First-principles data

CdZn5Se2Te4 (No. 156) by PET-OMAD-S (machine-learned potential) -> V/N 27 A^3/atom
Mg2ZnSSeTe (No. 5) by MACE-MPA-0 (machine-learned potential) -> Voigt–Reuss–Hill shear modulus 18.46 GPa, VRH Young's modulus 48.94 GPa, frequency of the highest optical mode at Γ in the computed cell 298.6 cm^-1, mixing enthalpy with respect to Imm2 Mg3SSeTe and Imm2 Zn3SSeTe -2.974 meV atom⁻¹, Poisson's ratio (Hill) 0.325, longitudinal acoustic velocity (polycrystalline average) 4.433 km s⁻¹
Ga3Al2PAs4 (No. 160) by HSE06 -> electron effective mass 0.15 m₀
Hg4MnSe2Te3 (Imm2) by PBEsol (remark: not the ground state; without LO-TO splitting) -> highest phonon wavenumber at q = 0 (without LO–TO splitting) 198 cm^-1
beta-Ga2O3 (No. 12), at 5 GPa by HSE06 -> calculated band gap 4.3 eV [experiment: Ga2O3 (C2/m) at ambient pressure: band gap 4.8 eV]
HfZr2S3Te3 (No. 8) by LDA -> V/N 24 A^3/atom
InGaPSb (No. 156) by r²SCAN -> lowest zone-center optical phonon frequency (negative if imaginary) 47.66 cm^-1
NiGaSn (No. 216) by PET-OMAD-S (machine-learned potential) (remark: without LO-TO splitting) -> highest phonon wavenumber at q = 0 (without LO–TO splitting) 202 cm^-1
Ta8AlGaGe2 (No. 89) by LDA (remark: doubtful: it includes the strain energy of another functional's geometry) -> mixing enthalpy with respect to I422 Ta4AlGe and I422 Ta4GaGe -0.085 meV atom⁻¹
Ca2NiAuIn4 (No. 38) by r²SCAN -> electronic DOS in a window of about ±0.2 eV centered on the Fermi energy 0.367 states/eV per atom
Ba3SiO5 (No. 140) by PBEsol -> average electronic part of the relative permittivity 3.898, n_avg (long-wavelength limit, mean over directions) 1.974, signed birefringence (n_ε − n_ω) -0.015
NbRhAu (No. 107) by PBEsol -> V/N 16 A^3/atom